Calculated properties

Task: estimate the DFT (r2SCAN) result for the Ag2 Cu3(101) surface (space group I4/mmm) (8.2 Å thick).
Answer: vacuum work function 4.30 eV

Q: What does hybrid DFT (HSE06) give for the Ga1 Hf2 Nb1(110) surface (space group P4/mmm) (12.1 Å thick)?
A: The vacuum work function is 4.45 eV.

Q: What does DFT (r2SCAN) give for the O6 Pt1 Ra2 Sr1(110) surface (space group Fm-3m) (12.1 Å thick)?
A: The vacuum work function is 4.41 eV.

Q: What does DFT (LDA) give for the Ir4 Sn6 Zr1(001) surface (space group I-42m) (14.4 Å thick)?
A: The vacuum work function is 4.65 eV.